Calculated properties

K16Cd8Te15 (P1) by r2SCAN+rVV10 -> bulk elastic modulus 18 GPa
Na2BaCuGaSi3 (Pmn2_1) by r2SCAN -> bulk elastic modulus 35 GPa
ScTi2N2 (Immm) by r2SCAN -> bulk elastic modulus 181 GPa
Ni20Ga3B6 (Fm-3m) by r2SCAN -> bulk elastic modulus 238 GPa
Pd3As2 (Ibam) by r2SCAN -> bulk elastic modulus 136 GPa
barium cuprate (Cmcm) by r2SCAN+U+rVV10 -> bulk elastic modulus 92 GPa; vs lab value: BaCuO2 (Im-3m): bulk modulus 114 GPa
NiCrO2 (P2_1/m) by r2SCAN -> bulk elastic modulus 172 GPa
Ca6Au5 (Immm) by r2SCAN -> bulk elastic modulus 47 GPa
Ce2MnN3 (Immm) by PBEsol -> bulk elastic modulus 192 GPa
Li2Ni7O8 (P-3m1) by r2SCAN+U -> bulk elastic modulus 181 GPa
Ta5SeS2 (P4mm) by r2SCAN+D4 -> bulk elastic modulus 77 GPa
Ti5ZnSb2 (I4/mcm) by r2SCAN+rVV10 -> bulk elastic modulus 129 GPa
Mn2FeNi6Ir3 (P-3m1) by r2SCAN -> bulk elastic modulus 227 GPa
WS4 (C2/c) by r2SCAN+rVV10 -> bulk elastic modulus 19 GPa
Ni2BeSi (Fm-3m) by r2SCAN -> bulk elastic modulus 218 GPa
Sr3Ni3GeP2 (Cmc2_1) by r2SCAN -> bulk elastic modulus 74 GPa
Rb4CaF6 (R-3c) by r2SCAN+rVV10 -> bulk elastic modulus 32 GPa
lead tetrafluorostannate (P4/mmm) by r2SCAN -> bulk elastic modulus 78 GPa
Ba3ZnRuIrO9 (P-3m1) by r2SCAN+rVV10 -> bulk elastic modulus 124 GPa
RbGdO2 (R-3m) by r2SCAN -> bulk elastic modulus 83 GPa
Sc5Te4Se4 (P-1) by r2SCAN -> bulk elastic modulus 39 GPa
Ba4TiBi4 (P42/nmc) by r2SCAN+rVV10 -> bulk elastic modulus 31 GPa
Ba3Pt2ZnSi3 (P-62m) by r2SCAN -> bulk elastic modulus 61 GPa
Ca4TiSnGe4F30 (R-3) by r2SCAN -> bulk elastic modulus 11 GPa